With r²SCAN, we obtain for PdRuP [F-43m, cubic] (remark: without LO-TO splitting) a top zone-centre optical mode of 320 cm-1. Calculations on VTa₂NbC₂ [Pm, monoclinic] with GGA-PBEsol (remark: without LO-TO splitting) yield a top zone-centre optical mode of 711 cm-1. Calculations on BiVNbTi [I4/mmm, tetragonal] (+1% biaxial strain in the (100) plane) with r²SCAN (remark: without LO-TO splitting) yield a top zone-centre optical mode of 248 cm-1. Calculations on SnZnTeO₆ [P312, trigonal] with r²SCAN (remark: without LO-TO splitting) yield a top zone-centre optical mode of 673 cm-1. With r²SCAN, we obtain for NbSr₂O₄ [I4/mmm, tetragonal] (-1% uniaxial strain along [110]) (remark: without LO-TO splitting) a top zone-centre optical mode of 639 cm-1. With r²SCAN, we obtain for RuYNaH₆ [F-43m, cubic] (remark: without LO-TO splitting) a top zone-centre optical mode of 1892 cm-1. With HSE, we obtain for CuMg₂Pt₃ [P-3m1, trigonal] (remark: without LO-TO splitting) a top zone-centre optical mode of 335 cm-1. With rev-vdW-DF2, we obtain for Cu₃Li [Pm-3m, cubic] (remark: without LO-TO splitting) a top zone-centre optical mode of 420 cm-1. With HSE, we obtain for Ga₂Al₂ScN₅ [R3m, rhombohedral] (remark: without LO-TO splitting) a top zone-centre optical mode of 812 cm-1. Calculations on Ag2CuRu [P4mm] with r²SCAN (remark: without LO-TO splitting) yield a top zone-centre optical mode of 222 cm-1. Calculations on Cs₂Ge₂O₃ [R-3m, rhombohedral] with MACE-MPA-0 (machine-learned potential) (remark: without LO-TO splitting) yield a top zone-centre optical mode of 638 cm-1. With r²SCAN, we obtain for Ga3AlAs4 [P3m1] (remark: without LO-TO splitting) a top zone-centre optical mode of 372 cm-1. With GGA-PBEsol, we obtain for LaAg3In2 [Cmmm] (remark: without LO-TO splitting) a top zone-centre optical mode of 206 cm-1. Calculations on PdAu2Zn2 [R-3m] (at 1.5 GPa) with HSE (remark: without LO-TO splitting) yield a top zone-centre optical mode of 179 cm-1. With SG4, we obtain for In₄PBi₃ [P-43m, cubic] (remark: without LO-TO splitting) a top zone-centre optical mode of 264 cm-1. Calculations on Zn₂Cd₄Ca [I4/mmm, tetragonal] with GGA-PBEsol (remark: without LO-TO splitting) yield a top zone-centre optical mode of 175 cm-1. With DFT-LDA, we obtain for CdIn₂F₄ [I4/mmm, tetragonal] (+3.6% biaxial strain in the (001) plane) (remark: without LO-TO splitting) a top zone-centre optical mode of 364 cm-1. With r²SCAN, we obtain for Zr2PdBi3 [P-4m2] (on the lattice of Zr2PdSb3) (remark: without LO-TO splitting) a top zone-centre optical mode of 191 cm-1. With GGA-PBEsol, we obtain for In₄PAsSb₂ [R3m, rhombohedral] (remark: without LO-TO splitting) a top zone-centre optical mode of 289 cm-1. With GGA-PBEsol, we obtain for AlCa₃N₃ [P4/mmm, tetragonal] (+1% uniaxial strain along [001]) (remark: without LO-TO splitting) a top zone-centre optical mode of 944 cm-1. With PET-OMat-S (machine-learned potential), we obtain for TaZr4Zn3 [P4/mmm] (remark: without LO-TO splitting) a top zone-centre optical mode of 190 cm-1. With PET-OMAD-S (machine-learned potential), we obtain for PtAu [Pmma] (remark: without LO-TO splitting) a top zone-centre optical mode of 176 cm-1. With rVV10, we obtain for InGeS₃ [C2/m, monoclinic] (-1% biaxial strain in the (001) plane) (remark: without LO-TO splitting) a top zone-centre optical mode of 401 cm-1. With GFN1-xTB (tight binding), we obtain for ordered W₀.₅Mo₀.₅Se₂ [Cm, monoclinic] (at 4 GPa) (remark: without LO-TO splitting) a top zone-centre optical mode of 314 cm-1. Calculations on Zr3Ti3Te4 [Amm2] (+1% uniaxial strain along [100]) with rVV10 (remark: without LO-TO splitting) yield a top zone-centre optical mode of 235 cm-1. Calculations on AgNb₆Ta [Pm-3, cubic] with MACE-MPA-0 (machine-learned potential) (remark: without LO-TO splitting) yield a top zone-centre optical mode of 215 cm-1. With MACE-MPA-0 (machine-learned potential), we obtain for Cu₂Mg₂Sr [I4/mmm, tetragonal] (remark: without LO-TO splitting) a top zone-centre optical mode of 238 cm-1. Calculations on ZnRhV [P4/nmm, tetragonal] with r²SCAN (remark: without LO-TO splitting) yield a top zone-centre optical mode of 339 cm-1. With r²SCAN, we obtain for RbBrF₂ [P6₃/mmc, hexagonal] (+0.75% shear strain between [0001] and [1-100]) (remark: without LO-TO splitting) a top zone-centre optical mode of 503 cm-1. With MACE-MPA-0 (machine-learned potential), we obtain for Ga₃AlCo₄Y₂ [Amm2, orthorhombic] (on the lattice of Y2Rh4AlGa3) (remark: without LO-TO splitting) a top zone-centre optical mode of 305 cm-1. Calculations on GaZn₂HgBa [Imm2, orthorhombic] (at 2 GPa) with HSE (remark: without LO-TO splitting) yield a top zone-centre optical mode of 173 cm-1. Calculations on HfCu₂As₂ [P-3m1, trigonal] with r²SCAN (remark: without LO-TO splitting) yield a top zone-centre optical mode of 226 cm-1.